Q: What does MACE-MPA-0 (machine-learned potential) give for TiPdCoGa in F-43m (remark: doubtful: the cell is unstable against strain in DFT)?
A: The VRH shear modulus G is 25.04 GPa, the E_VRH is 71.71 GPa, the elastic stiffness coefficient c11 is 176.5 GPa, the elastic stiffness coefficient c12 is 175.7 GPa, the elastic stiffness coefficient c44 is 81.51 GPa and the Poisson's ratio ν_H in the Hill approximation is 0.432.

Task: estimate the PET-OMAD-S (machine-learned potential) result for InSiP in R3m.
Answer: ΔE_f -0.09 eV/atom

Task: estimate the r2SCAN+D3(BJ) result for YVOSe2 in C2/m (pressurized to 10 GPa).
Answer: theoretical E_gap 0.00 eV

Task: estimate the HSE06 result for CsPbO6I in P312.
Answer: density ρ 5.362 g/cm^3, avg. NN distance r_NN 2.053 Å, lattice constant a 5.454 Å, c 6.767 Å and average of the 6 shortest interatomic distances from the Pb site 2.168 Å

Task: estimate the r2SCAN result for KCuO in I4/mmm.
Answer: lowest optical-branch frequency at the BZ center (negative for an imaginary mode) 61.23 cm⁻¹

Task: estimate the rVV10 result for Bi2STeBr2 in P3m1.
Answer: ΔE_f -0.67 eV/atom

Q: What does PBEsol+SOC give for SrTiSb in I4/mmm (on the lattice of SrScSb)?
A: The theoretical E_gap is 0.00 eV.

Task: estimate the r2SCAN result for Sr2SnO3F2 in P4/nmm.
Answer: mean atomic volume 15.2 Å^3/atom

Q: What does r2SCAN give for RbAuSeO2 in C2/c?
A: The lowest optical-branch frequency at the BZ center (negative for an imaginary mode) is 22.85 cm⁻¹, the ε_∞ (isotropic average) is 3.776 and the directionally averaged long-wavelength refractive index is 1.943.

Q: What does LDA give for TaAg2Cu3 in P4mm (pressurized to 16 GPa)?
A: The DOS within ~0.2 eV of E_F is 0.459 states/eV per atom.

Task: estimate the r2SCAN result for InScAl3N5 in R3m (uniaxially strained by +2.4% along [0001], zero transverse strain) (remark: without LO-TO splitting).
Answer: highest-frequency Γ mode without LO–TO splitting 796 cm⁻¹

Q: What does HSE06 give for LaY2NO2 in P-3m1 (with the lattice vectors of LaSc2NO2)?
A: The DOS within ~0.2 eV of E_F is 0.164 states/eV per atom.

Q: What does GAM give for Ag2GaAlO4 in I-4?
A: The ΔE_f is -1.37 eV/atom.

Q: What does r2SCAN+D3(BJ)-ATM give for Zr3W in Immm?
A: The mean atomic volume is 20.9 Å^3/atom.

Q: What does r2SCAN give for Ba2Sb in Fm-3m (remark: doubtful: two programs disagree under PBEsol)?
A: The electron-phonon mass enhancement parameter λ is 0.252.

Task: estimate the HISS result for Nb4CuSn in I422.
Answer: mean atomic volume 17.6 Å^3/atom